First-principles data

formula & symmetry & case & functional & result \\
\hline
Ti$_2$MnBe & Fm$\bar{3}$m, no. 225 & - & r²SCAN & r2SCAN square-wire resistivity ρ (w = 8 nm, T = 300 K, any SOC correction included) 48.5 uOhm cm; Drude relaxation time at 300 K (r2SCAN, with any spin-orbit correction) 16.1 fs; ρ$_{ph}$(77 K) from Ziman's formula (r2SCAN, with any SOC correction) 2.56 uOhm cm; Drude plasma frequency from r2SCAN, SOC-corrected where applicable 3.32 eV; temperature coefficient of the phonon-limited resistivity at 300 K (r2SCAN, with any spin-orbit correction) 0.406 % per K; resistivity anisotropy ρ$_{max}$/ρ$_{min}$ 1.00 \\
Y3ZrN4 & Cmmm & - & r²SCAN & r2SCAN square-wire resistivity ρ (w = 8 nm, T = 300 K, any SOC correction included) 34.1 uOhm cm; Drude relaxation time at 300 K (r2SCAN, with any spin-orbit correction) 12.9 fs; ρ$_{ph}$(77 K) from Ziman's formula (r2SCAN, with any SOC correction) 0.97 uOhm cm; Drude plasma frequency from r2SCAN, SOC-corrected where applicable 4.80 eV; temperature coefficient of the phonon-limited resistivity at 300 K (r2SCAN, with any spin-orbit correction) 0.468 % per K; resistivity anisotropy ρ$_{max}$/ρ$_{min}$ 1.03 \\
Ti$_3$ON$_3$ & I$\bar{4}$3m, no. 217 & - & r²SCAN & r2SCAN square-wire resistivity ρ (w = 8 nm, T = 300 K, any SOC correction included) 181.3 uOhm cm; Drude relaxation time at 300 K (r2SCAN, with any spin-orbit correction) 8.2 fs; phonon contribution to the electrical resistivity at 77 K (Ziman formula) 11.60 uOhm cm; Drude plasma frequency from r2SCAN, SOC-corrected where applicable 2.07 eV; temperature coefficient of the phonon-limited resistivity at 300 K (r2SCAN, with any spin-orbit correction) 0.451 % per K; resistivity along the most resistive direction divided by that along the least resistive (r²SCAN, any spin-orbit correction included) 1.00 \\
DyCd$_2$ & P6/mmm, no. 191 & - & r²SCAN & r2SCAN square-wire resistivity ρ (w = 8 nm, T = 300 K, any SOC correction included) 32.0 uOhm cm; Drude relaxation time at 300 K (r2SCAN, with any spin-orbit correction) 5.8 fs; ρ$_{ph}$(77 K) from Ziman's formula (r2SCAN, with any SOC correction) 6.66 uOhm cm; Drude plasma frequency from r2SCAN, SOC-corrected where applicable 5.41 eV; phonon-limited temperature coefficient of resistivity α (300 K) 0.339 % per K; resistivity along the most resistive direction divided by that along the least resistive (r²SCAN, any spin-orbit correction included) 1.20 \\
Tc$_2$Al & I4/mmm, no. 139 & - & r²SCAN & r2SCAN square-wire resistivity ρ (w = 8 nm, T = 300 K, any SOC correction included) 25.2 uOhm cm; Drude relaxation time at 300 K (r2SCAN, with any spin-orbit correction) 14.0 fs; ρ$_{ph}$(77 K) from Ziman's formula (r2SCAN, with any SOC correction) 1.53 uOhm cm; Drude plasma frequency calculated with r2SCAN 4.96 eV; temperature coefficient of the phonon-limited resistivity at 300 K (r2SCAN, with any spin-orbit correction) 0.389 % per K; resistivity along the most resistive direction divided by that along the least resistive (r²SCAN, any spin-orbit correction included) 1.71 \\
RbIn2As2 & P63/mmc & spin-orbit: if heavy & r²SCAN & r2SCAN square-wire resistivity ρ (w = 8 nm, T = 300 K, any SOC correction included) 86.4 uOhm cm \\
Cs$_3$Cd$_7$ & Cmmm, no. 65 & - & r²SCAN & r2SCAN square-wire resistivity ρ (w = 8 nm, T = 300 K, any SOC correction included) 185.6 uOhm cm; Drude relaxation time at 300 K (r2SCAN, with any spin-orbit correction) 3.8 fs; ρ$_{ph}$(77 K) from Ziman's formula (r2SCAN, with any SOC correction) 46.75 uOhm cm; Drude plasma frequency from r2SCAN, SOC-corrected where applicable 2.58 eV; temperature coefficient of the phonon-limited resistivity at 300 K (r2SCAN, with any spin-orbit correction) 0.336 % per K; resistivity anisotropy ρ$_{max}$/ρ$_{min}$ 1.63 \\
Ca$_2$Pd$_2$Ge & C2/c, no. 15 & - & r²SCAN & r2SCAN square-wire resistivity ρ (w = 8 nm, T = 300 K, any SOC correction included) 45.4 uOhm cm; Drude relaxation time at 300 K (r2SCAN, with any spin-orbit correction) 8.6 fs; ρ$_{ph}$(77 K) from Ziman's formula (r2SCAN, with any SOC correction) 10.27 uOhm cm; Drude plasma frequency from r2SCAN, SOC-corrected where applicable 3.24 eV; temperature coefficient of the phonon-limited resistivity at 300 K (r2SCAN, with any spin-orbit correction) 0.350 % per K; resistivity along the most resistive direction divided by that along the least resistive (r²SCAN, any spin-orbit correction included) 4.80 \\
Y$_6$N$_5$F & C2/m, no. 12 & - & r²SCAN & r2SCAN square-wire resistivity ρ (w = 8 nm, T = 300 K, any SOC correction included) 37.3 uOhm cm; Drude relaxation time at 300 K (r2SCAN, with any spin-orbit correction) 13.7 fs; ρ$_{ph}$(77 K) from Ziman's formula (r2SCAN, with any SOC correction) 1.12 uOhm cm; Drude plasma frequency from r2SCAN, SOC-corrected where applicable 4.39 eV; phonon-limited temperature coefficient of resistivity α (300 K) 0.455 % per K; resistivity along the most resistive direction divided by that along the least resistive (r²SCAN, any spin-orbit correction included) 1.10 \\
Zr$_8$C$_3$O$_2$ & R$\bar{3}$m, no. 166 & spin-orbit: if heavy & r²SCAN & r2SCAN square-wire resistivity ρ (w = 8 nm, T = 300 K, any SOC correction included) 44.1 uOhm cm \\
La$_3$As$_2$Se & Immm, no. 71 & - & r²SCAN & r2SCAN square-wire resistivity ρ (w = 8 nm, T = 300 K, any SOC correction included) 42.3 uOhm cm; Drude relaxation time at 300 K (r2SCAN, with any spin-orbit correction) 17.0 fs; phonon contribution to the electrical resistivity at 77 K (Ziman formula) 3.62 uOhm cm; Drude plasma frequency from r2SCAN, SOC-corrected where applicable 3.64 eV; temperature coefficient of the phonon-limited resistivity at 300 K (r2SCAN, with any spin-orbit correction) 0.356 % per K; resistivity along the most resistive direction divided by that along the least resistive (r²SCAN, any spin-orbit correction included) 1.05 \\
Ti2InC & P63/mmc & - & r²SCAN & r2SCAN square-wire resistivity ρ (w = 8 nm, T = 300 K, any SOC correction included) 18.4 uOhm cm; Drude relaxation time at 300 K (r2SCAN, with any spin-orbit correction) 31.4 fs; ρ$_{ph}$(77 K) from Ziman's formula (r2SCAN, with any SOC correction) 1.05 uOhm cm; Drude plasma frequency calculated with r2SCAN 3.62 eV; temperature coefficient of the phonon-limited resistivity at 300 K (r2SCAN, with any spin-orbit correction) 0.430 % per K; resistivity along the most resistive direction divided by that along the least resistive (r²SCAN, any spin-orbit correction included) 4.82 \\
Y3AsSe2 & Immm & - & r²SCAN & r2SCAN square-wire resistivity ρ (w = 8 nm, T = 300 K, any SOC correction included) 29.9 uOhm cm; Drude relaxation time at 300 K (r2SCAN, with any spin-orbit correction) 8.8 fs; ρ$_{ph}$(77 K) from Ziman's formula (r2SCAN, with any SOC correction) 3.64 uOhm cm; Drude plasma frequency from r2SCAN, SOC-corrected where applicable 5.08 eV; temperature coefficient of the phonon-limited resistivity at 300 K (r2SCAN, with any spin-orbit correction) 0.356 % per K; resistivity along the most resistive direction divided by that along the least resistive (r²SCAN, any spin-orbit correction included) 1.39 \\
Sr$_3$Ag$_2$ & R$\bar{3}$, no. 148 & - & r²SCAN & r2SCAN square-wire resistivity ρ (w = 8 nm, T = 300 K, any SOC correction included) 54.3 uOhm cm; Drude relaxation time at 300 K (r2SCAN, with any spin-orbit correction) 19.1 fs; ρ$_{ph}$(77 K) from Ziman's formula (r2SCAN, with any SOC correction) 9.53 uOhm cm; Drude plasma frequency from r2SCAN, SOC-corrected where applicable 2.48 eV; temperature coefficient of the phonon-limited resistivity at 300 K (r2SCAN, with any spin-orbit correction) 0.339 % per K; resistivity along the most resistive direction divided by that along the least resistive (r²SCAN, any spin-orbit correction included) 1.60 \\
Sc$_8$CN$_3$ & R$\bar{3}$m, no. 166 & - & r²SCAN & r2SCAN square-wire resistivity ρ (w = 8 nm, T = 300 K, any SOC correction included) 30.9 uOhm cm; Drude relaxation time at 300 K (r2SCAN, with any spin-orbit correction) 16.9 fs; phonon contribution to the electrical resistivity at 77 K (Ziman formula) 1.62 uOhm cm; Drude plasma frequency from r2SCAN, SOC-corrected where applicable 3.31 eV; temperature coefficient of the phonon-limited resistivity at 300 K (r2SCAN, with any spin-orbit correction) 0.445 % per K; resistivity along the most resistive direction divided by that along the least resistive (r²SCAN, any spin-orbit correction included) 4.43 \\
La$_7$Ni$_3$ & P6$_3$mc, no. 186 & - & r²SCAN & r2SCAN square-wire resistivity ρ (w = 8 nm, T = 300 K, any SOC correction included) 306.5 uOhm cm; Drude relaxation time at 300 K (r2SCAN, with any spin-orbit correction) 4.0 fs; ρ$_{ph}$(77 K) from Ziman's formula (r2SCAN, with any SOC correction) 88.33 uOhm cm; Drude plasma frequency from r2SCAN, SOC-corrected where applicable 1.78 eV; phonon-limited temperature coefficient of resistivity α (300 K) 0.339 % per K; resistivity along the most resistive direction divided by that along the least resistive (r²SCAN, any spin-orbit correction included) 1.64 \\
YZrN$_2$ & R$\bar{3}$m, no. 166 & - & r²SCAN & r2SCAN square-wire resistivity ρ (w = 8 nm, T = 300 K, any SOC correction included) 28.5 uOhm cm; Drude relaxation time at 300 K (r2SCAN, with any spin-orbit correction) 9.4 fs; phonon contribution to the electrical resistivity at 77 K (Ziman formula) 0.82 uOhm cm; Drude plasma frequency from r2SCAN, SOC-corrected where applicable 6.16 eV; temperature coefficient of the phonon-limited resistivity at 300 K (r2SCAN, with any spin-orbit correction) 0.468 % per K; resistivity along the most resistive direction divided by that along the least resistive (r²SCAN, any spin-orbit correction included) 1.12 \\
Y$_5$Zr$_3$N$_8$ & R$\bar{3}$m, no. 166 & - & r²SCAN & r2SCAN square-wire resistivity ρ (w = 8 nm, T = 300 K, any SOC correction included) 34.0 uOhm cm; Drude relaxation time at 300 K (r2SCAN, with any spin-orbit correction) 10.5 fs; ρ$_{ph}$(77 K) from Ziman's formula (r2SCAN, with any SOC correction) 0.88 uOhm cm; Drude plasma frequency from r2SCAN, SOC-corrected where applicable 5.56 eV; phonon-limited temperature coefficient of resistivity α (300 K) 0.469 % per K; resistivity along the most resistive direction divided by that along the least resistive (r²SCAN, any spin-orbit correction included) 1.02 \\
Ti$_4$GaC$_3$ & P6$_3$/mmc, no. 194 & - & r²SCAN & r2SCAN square-wire resistivity ρ (w = 8 nm, T = 300 K, any SOC correction included) 30.2 uOhm cm; Drude relaxation time at 300 K (r2SCAN, with any spin-orbit correction) 26.1 fs; ρ$_{ph}$(77 K) from Ziman's formula (r2SCAN, with any SOC correction) 2.35 uOhm cm; Drude plasma frequency from r2SCAN, SOC-corrected where applicable 3.13 eV; temperature coefficient of the phonon-limited resistivity at 300 K (r2SCAN, with any spin-orbit correction) 0.420 % per K; resistivity along the most resistive direction divided by that along the least resistive (r²SCAN, any spin-orbit correction included) 5.47 \\
ZrNbB$_2$ & Amm2, no. 38 & - & r²SCAN & r2SCAN square-wire resistivity ρ (w = 8 nm, T = 300 K, any SOC correction included) 13.5 uOhm cm; Drude relaxation time at 300 K (r2SCAN, with any spin-orbit correction) 14.8 fs; ρ$_{ph}$(77 K) from Ziman's formula (r2SCAN, with any SOC correction) 1.10 uOhm cm; Drude plasma frequency from r2SCAN, SOC-corrected where applicable 4.64 eV; temperature coefficient of the phonon-limited resistivity at 300 K (r2SCAN, with any spin-orbit correction) 0.456 % per K; resistivity along the most resistive direction divided by that along the least resistive (r²SCAN, any spin-orbit correction included) 4.04 \\
Zr$_2$NiGa$_3$ & Cm, no. 8 & - & r²SCAN & r2SCAN square-wire resistivity ρ (w = 8 nm, T = 300 K, any SOC correction included) 56.4 uOhm cm; Drude relaxation time at 300 K (r2SCAN, with any spin-orbit correction) 10.9 fs; ρ$_{ph}$(77 K) from Ziman's formula (r2SCAN, with any SOC correction) 6.79 uOhm cm; Drude plasma frequency from r2SCAN, SOC-corrected where applicable 3.29 eV; temperature coefficient of the phonon-limited resistivity at 300 K (r2SCAN, with any spin-orbit correction) 0.358 % per K; resistivity anisotropy ρ$_{max}$/ρ$_{min}$ 1.75 \\
Sc$_4$GeS$_2$ & I4/mmm, no. 139 & spin-orbit: if heavy & r²SCAN & r2SCAN square-wire resistivity ρ (w = 8 nm, T = 300 K, any SOC correction included) 54.9 uOhm cm \\
NiZn$_4$ & I4/m, no. 87 & - & r²SCAN & r2SCAN square-wire resistivity ρ (w = 8 nm, T = 300 K, any SOC correction included) 20.6 uOhm cm; Drude relaxation time at 300 K (r2SCAN, with any spin-orbit correction) 15.3 fs; ρ$_{ph}$(77 K) from Ziman's formula (r2SCAN, with any SOC correction) 1.32 uOhm cm; Drude plasma frequency from r2SCAN, SOC-corrected where applicable 6.40 eV; temperature coefficient of the phonon-limited resistivity at 300 K (r2SCAN, with any spin-orbit correction) 0.356 % per K; resistivity along the most resistive direction divided by that along the least resistive (r²SCAN, any spin-orbit correction included) 1.06 \\
YMoC$_2$ & Pnma, no. 62 & - & r²SCAN & r2SCAN square-wire resistivity ρ (w = 8 nm, T = 300 K, any SOC correction included) 55.3 uOhm cm; Drude relaxation time at 300 K (r2SCAN, with any spin-orbit correction) 9.6 fs; ρ$_{ph}$(77 K) from Ziman's formula (r2SCAN, with any SOC correction) 3.74 uOhm cm; Drude plasma frequency from r2SCAN, SOC-corrected where applicable 3.22 eV; temperature coefficient of the phonon-limited resistivity at 300 K (r2SCAN, with any spin-orbit correction) 0.468 % per K; resistivity along the most resistive direction divided by that along the least resistive (r²SCAN, any spin-orbit correction included) 2.00 \\
LaGe & Pnma & spin-orbit: if heavy & r²SCAN & r2SCAN square-wire resistivity ρ (w = 8 nm, T = 300 K, any SOC correction included) 63.1 uOhm cm \\
ZrNb$_2$C$_2$ & R$\bar{3}$m, no. 166 & spin-orbit: if heavy & r²SCAN & r2SCAN square-wire resistivity ρ (w = 8 nm, T = 300 K, any SOC correction included) 40.3 uOhm cm \\
Y$_4$N$_3$ & R$\bar{3}$m, no. 166 & - & r²SCAN & r2SCAN square-wire resistivity ρ (w = 8 nm, T = 300 K, any SOC correction included) 42.8 uOhm cm; Drude relaxation time at 300 K (r2SCAN, with any spin-orbit correction) 20.3 fs; ρ$_{ph}$(77 K) from Ziman's formula (r2SCAN, with any SOC correction) 2.29 uOhm cm; Drude plasma frequency calculated with r2SCAN 2.84 eV; temperature coefficient of the phonon-limited resistivity at 300 K (r2SCAN, with any spin-orbit correction) 0.436 % per K; resistivity along the most resistive direction divided by that along the least resistive (r²SCAN, any spin-orbit correction included) 6.00 \\
Y$_2$ZrN$_2$ & Immm, no. 71 & - & r²SCAN & r2SCAN square-wire resistivity ρ (w = 8 nm, T = 300 K, any SOC correction included) 45.8 uOhm cm; Drude relaxation time at 300 K (r2SCAN, with any spin-orbit correction) 7.5 fs; phonon contribution to the electrical resistivity at 77 K (Ziman formula) 3.67 uOhm cm; Drude plasma frequency from r2SCAN, SOC-corrected where applicable 4.12 eV; temperature coefficient of the phonon-limited resistivity at 300 K (r2SCAN, with any spin-orbit correction) 0.418 % per K; resistivity along the most resistive direction divided by that along the least resistive (r²SCAN, any spin-orbit correction included) 1.29 \\
V$_2$CuC & P6$_3$/mmc, no. 194 & - & r²SCAN & r2SCAN square-wire resistivity ρ (w = 8 nm, T = 300 K, any SOC correction included) 36.6 uOhm cm; Drude relaxation time at 300 K (r2SCAN, with any spin-orbit correction) 7.4 fs; ρ$_{ph}$(77 K) from Ziman's formula (r2SCAN, with any SOC correction) 5.25 uOhm cm; Drude plasma frequency calculated with r2SCAN 4.13 eV; temperature coefficient of the phonon-limited resistivity at 300 K (r2SCAN, with any spin-orbit correction) 0.391 % per K; resistivity along the most resistive direction divided by that along the least resistive (r²SCAN, any spin-orbit correction included) 1.66 \\
Nb$_2$Si & I4/mcm, no. 140 & - & r²SCAN & r2SCAN square-wire resistivity ρ (w = 8 nm, T = 300 K, any SOC correction included) 41.4 uOhm cm; Drude relaxation time at 300 K (r2SCAN, with any spin-orbit correction) 10.4 fs; ρ$_{ph}$(77 K) from Ziman's formula (r2SCAN, with any SOC correction) 6.04 uOhm cm; Drude plasma frequency from r2SCAN, SOC-corrected where applicable 3.26 eV; temperature coefficient of the phonon-limited resistivity at 300 K (r2SCAN, with any spin-orbit correction) 0.373 % per K; resistivity along the most resistive direction divided by that along the least resistive (r²SCAN, any spin-orbit correction included) 1.87 \\
Ti3NbC4 & Cmmm & - & r²SCAN & r2SCAN square-wire resistivity ρ (w = 8 nm, T = 300 K, any SOC correction included) 22.3 uOhm cm; Drude transport lifetime τ$_{tr}$ at T = 300 K 11.71 fs; ρ$_{ph}$(77 K) from Ziman's formula (r2SCAN, with any SOC correction) 0.88 uOhm cm; Drude plasma frequency calculated with r2SCAN 5.18 eV; temperature coefficient of the phonon-limited resistivity at 300 K (r2SCAN, with any spin-orbit correction) 0.503 % per K; resistivity along the most resistive direction divided by that along the least resistive (r²SCAN, any spin-orbit correction included) 1.04 \\
Mg$_5$In$_3$ & Cmmm, no. 65 & spin-orbit: if heavy & r²SCAN & r2SCAN square-wire resistivity ρ (w = 8 nm, T = 300 K, any SOC correction included) 21.1 uOhm cm \\